formula; symmetry; case; method; remark; result; measured
Ru2NiAl3; P4/mmm; -; r2SCAN meta-GGA; -; energy of formation -0.7 eV/atom; -
C₄K₃N₄O₂Re; P-1, #2; neutral point defect V_{C} (site 2 of 2), 28 atoms per supercell, pure elements as reference; vdW-DF2; doubtful: it includes the strain energy of another functional's geometry; defect formation energy 1.6 eV; -
CoF₆LiMgNa; R3, #146; -; RPA@r²SCAN; -; energy of mixing from Li2MgCoF6 and Na2MgCoF6 in the R3 structure 22.94 meV/atom; -
Mg₁₅Sc; P-6m2, #187; neutral point defect V_{Mg} (site 5 of 5), 48-atom simulation cell; r2SCAN meta-GGA; -; density of states within about 0.4 eV of the Fermi level 0.458 states/eV per atom; -
LaRu2In2B; P4/mmm; Ga substituting for B, 1 in 4; r2SCAN meta-GGA; -; "lattice constant a 4.397 Å; lattice constant c 6.041 Å; mean distance from the doped site to its 4 nearest neighbours 2.417 Å; change in volume per atom 3.944 %"; -
roquesite (copper indium sulfide); -; point defect Ge_{S}, substituted fraction x = 1/16; DFT (PBEsol); -; calculated gap between filled and empty levels 0.016 eV; -
Cr2SnSi3; C2; -; PET-OMat-S (machine-learned potential); -; elastic Debye temperature 475.4 K; -
AuInPd₃; Cmcm, #63; (100) facet, film 6.9 angstroms in thickness; DFT (PBEsol); -; surface energy 1.3 J/m2; -
PtPdTe2Se2; Pc; neutral Te-on-Se antisite (next to 1 Pd, 2 Pt and 1 Te), 24-atom cell; HSE06 hybrid DFT; -; calculated gap between filled and empty levels 0.000 eV; -
In₂Ni₂Sr; C2/m, #12; (110) facet, film 11.4 angstroms in thickness; WC; -; density of states within about 0.2 eV of the Fermi level 0.729 states/eV per atom; -
Cu₂Sc₂Sn; Cmmm, #65; (100) facet, film 8.3 angstroms in thickness; r²SCAN+SOC; doubtful; density of states within about 0.2 eV of the Fermi level 0.885 states/eV per atom; -
sulfur; P3₂21, #154; point defect Pb_{S}, substituted fraction x = 1/54; HSE06 hybrid DFT; doubtful: it relaxed to a cell whose proportions differ from the given one's by over 8%; "calculated widest gap near the Fermi level 3.074 eV; calculated gap between filled and empty levels 3.074 eV"; undoped S (native sulfur, Fddd): band gap = 2.6 eV (approximate)